When In₂Co₂Si₃ in P3̄m1, #164 is calculated with r2SCAN, the volume per atom is 16 A^3/atom.

When MgBaNa₂I₆ in Pc, #7 is calculated with diffusion Monte Carlo on cohesion (with LDA's fixed nodes, against r²SCAN), the DMC correction to the cohesive energy is 0.10 eV/atom.